{"formula": "pristine Cu(100)", "case": "ordered monolayer of the phosphonic acid C8H19O3P (R-PO(OH)2 → RPO3* + H2, R = octyl), packing density 5.26 molecules/nm², 2 per supercell", "xc": "r²SCAN+rVV10 on rev-vdW-DF2 geometries", "remark": "this kind of calculation missed its lab check; such changes were mostly too negative", "Φ_coated − Φ_uncoated [eV]": 0.45}
{"formula": "gas-phase ion-pair formation e⁻ + GaMeBr → GaMe⁺ + Br⁻ + e⁻", "xc": "r²SCAN-D4//ωB97X-D3(BJ)", "remark": "not checked against measurements", "thermodynamic threshold energy at 0 K [eV]": 7.04}
{"formula": "amorphous indium gallium zinc oxide with an atomic ratio of In:Ga:Zn = 2:3:1", "case": "In atom (neighbours O at 2.12, 2.15, 2.17, 2.21 and 2.38 Å; H at 2.08 Å; nearest metal Ga at 2.92 Å; 2.08 Å from the defect) at an O vacancy holding one H (charge 0; as H on metal; the missing O was bonded to 2 In, 1 Ga and 1 Zn; nearest metals In at 1.9 Å, In at 2.0 Å, In at 2.6 Å, In at 2.8 Å and Ga at 3.4 Å)", "xc": "LAK on r²SCAN geometries", "remark": "a learned potential made the glass; this form is never the stable one in HSE06", "s contribution to the local spin moment in the PAW sphere [electrons]": 0.001, "on-site p spin magnetisation within the PAW radius [electrons]": 0.000, "spin-up minus spin-down d occupation in the atom's PAW sphere [electrons]": 0.000}
{"formula": "methylated amorphous SiO₂ with 2.8 × 10¹⁴ Si-CH₃/cm² and 1.4 × 10¹⁴ OH/cm² (SiOCH model)", "case": "reaction [C4H11NSi]H* + RuO4 → [C4H11NSi]ORuO2(OH)* at a full inhibitor layer of bis(dimethylamino)dimethylsilane (bound by SiMe2(NMe2)2 + H* → SiC4H12N* + C2H7N; 0.7 per nm²), at a gas pressure of 10 Pa, in a 1.45 nm² simulation cell", "xc": "transition-state theory on optB88-vdW//r²SCAN+rVV10", "remark": "not checked against measurements; one patch of a glass that a learned potential made; the product can fall back, so it assumes a further step that takes 1 s; the slab may have a lower form; with estimated vibrations", "log10 of the site-normalised net rate (s⁻¹) at 150 °C, parallel reactions not considered": 1.5, "log10 of the site-normalised net rate (s⁻¹) at 250 °C, parallel reactions not considered": -1.2, "log10 of the site-normalised net rate (s⁻¹) at 350 °C, parallel reactions not considered": -3.1}
{"formula": "Bi2Te3-type diindium tritelluride", "case": "relaxed using the r2SCAN functional", "xc": "r²SCAN + spin-orbit coupling", "remark": "without dispersion, so weakly bound layers or chains may lie too far apart", "ballistic conductance per unit area across the (0001) plane [×10¹⁵ S/m²]": 0.181, "ballistic conductance per unit area across the (101̄0) plane [×10¹⁵ S/m²]": 0.107, "ballistic conductance per unit area across the (112̄0) plane [×10¹⁵ S/m²]": 0.106, "ballistic conductance per unit area across the (101̄1) plane [×10¹⁵ S/m²]": 0.109}
{"formula": "C11b tungsten disilicide", "xc": "r²SCAN + Boltzmann transport", "remark": "this method missed its lab check", "electrical resistivity due to phonon scattering at 295 K, current along a [μΩ·cm]": 12.5, "electrical resistivity due to phonon scattering at 295 K, current along c [μΩ·cm]": 8.40, "average electrical resistivity over crystal directions at 295 K, phonon scattering only [μΩ·cm]": 10.8}
{"formula": "MoOBr* → MoO* + Br* on Mo(110)", "xc": "RPBE//rev-vdW-DF2", "remark": "this method puts whole depositions too far uphill", "Δ_rE for separately adsorbed species [eV]": 0.20}
{"formula": "gas-phase dissociation AsH2(NEtMe) → AsH2 + NEtMe", "xc": "CCSD(T)//ωB97X-D3(BJ)", "remark": "not checked against measurements", "BDE(0 K) [eV]": 2.26}
{"formula": "gas-phase reaction VCp2 + H2O → VCp(OH) + CpH", "xc": "transition-state theory on ωB97M-V//PBE0-D3(BJ)", "remark": "not checked against measurements; the saddle lies below the separated products; the barrier from the reactants' complex may be much higher", "log10 of the reaction frequency per molecule (s⁻¹) in 100 Pa of co-reactant at 200 °C": -8.7, "log10 of the reaction frequency per molecule (s⁻¹) in 100 Pa of co-reactant at 300 °C": -6.5, "log10 of the reaction frequency per molecule (s⁻¹) in 100 Pa of co-reactant at 400 °C": -4.9}
{"formula": "CH3NH2 adsorbed on Al/Ir-terminated IrAl(110)", "xc": "RPBE//rev-vdW-DF2", "remark": "the same calculation in rev-vdW-DF2 missed its lab check on binding energies", "Gibbs adsorption energy within the harmonic approximation at 200 °C and 10 Pa [eV]": 0.78, "Gibbs adsorption energy within the harmonic approximation at 300 °C and 10 Pa [eV]": 1.03, "Gibbs adsorption energy within the harmonic approximation at 400 °C and 10 Pa [eV]": 1.28}
{"formula": "reaction Ru(C2H5)(Cp)* → Ru(C2H5)* + (Cp)* on Ru(0001)", "xc": "optB88-vdW//rev-vdW-DF2", "remark": "this method puts whole depositions too far uphill", "Δ_rE for separately adsorbed species [eV]": -0.60}
{"formula": "silicon", "case": "zirconium interstitial defect, charge 0, spin 1, about C3v symmetry, nucleus: Si with 4 Si at 2.33 to 2.49 Å and 1 Zr at 2.82 Å, 2.82 Å from the atom with the most spin, mean of 3 alike", "xc": "DFT-HSE06", "remark": "the ground state is unsure; not fully relaxed", "spin density integrated over the atom's Voronoi cell [electrons]": 0.071, "spin-up minus spin-down p occupation in the atom's PAW sphere [electrons]": 0.013, "atomic d spin population ρ_d (PAW sphere) [electrons]": 0.003}
{"formula": "beta-silicon nitride", "sg": "P6₃/m", "case": "silver interstitial defect, lowest-energy configuration for each charge state", "xc": "DFT-HSE06", "remark": "not checked against measurements", "(0/+) level relative to the valence band maximum [eV]": 4.49, "pressure coefficient of the (+1/0) transition level relative to the valence band maximum [meV/GPa]": 5, "d(E_C − E_T)/dp, +1/0 level [meV/GPa]": 8}
{"formula": "reactant complex of the gas-phase reaction MoH2Cp2 + cyclo[OSiH2OSiH2OSiH2OSiH2] → MoH(OSiH2OSiH2OSiH2OSiH3)Cp2", "case": "singlet; second reactant: a molecular model of a siloxane ring of four Si; surface modeled: silica", "xc": "PBE0-D3(BJ)//ωB97X-D3(BJ)", "remark": "not checked against measurements", "enthalpy relative to the separated reactants at 298 K [kJ/mol]": -32.5}
{"formula": "amorphous Al2O3 with 7.2 OH per nm²", "case": "O atom (bonded to H and C, and to Al of the surface) of intact adsorbed MeOH, coverage 0.90 per nm²", "xc": "r²SCAN on r²SCAN+rVV10 geometries", "remark": "one small patch, and a learned potential made the glass; the surface is metastable, as it has a lower form", "Bader atomic charge q(O) in the electronic ground state [e]": -1.24, "Bader charge on core-ionised O, counting the hole's positive charge [e]": -0.79, "adsorbate's uptake of Bader electrons in response to core ionisation (overstates the charge transfer)": 0.12}
{"formula": "SiFN(CH₃)₂* → N(CH₃)₂* + SiF* on Ni/Si-terminated NiSi(111)", "xc": "harmonic transition-state theory on RPBE//rev-vdW-DF2", "remark": "the surface itself rearranges", "200 °C forward rate constant, log10(k/s⁻¹)": 8.1, "300 °C forward rate constant, log10(k/s⁻¹)": 9.0, "400 °C forward rate constant, log10(k/s⁻¹)": 9.7}